formula & case & functional & remark & result \\
\hline
clean (100) face of silicon with p(2×2)-ordered buckled dimers & band of the symmetric C-H stretch of CH3 bonded to Si (3 modes per cell) at the reacting site after the step SiMe3(NMe2) → SiMe3* + NMe2*, slab model with a cell area of 1.2 nm² & DFT-PBEsol & not checked against measurements; the product may have lower forms & IR intensity per cell with the field normal to the surface 3.6 km/mol \\
amorphous SiO2 with 4.1 OH per nm² & band of the antisymmetric deformation of CH3 bonded to N (the lower in wavenumber of 2 such; 2 modes per cell) at the reacting site after the step O-H* + O-Hf(NEtMe)3* → (O)2Hf(NEtMe)2* + HNEtMe (earlier: Hf(NEtMe)4 binds at O-H and loses NEtMe as HNEtMe), 1.5 nm² cell & DFT-PBEsol & not checked against measurements; one small patch, and a learned potential made the glass; the product may have lower forms; rough, from few k-points & infrared band strength per cell, summed over the two in-plane axes 23 km/mol \\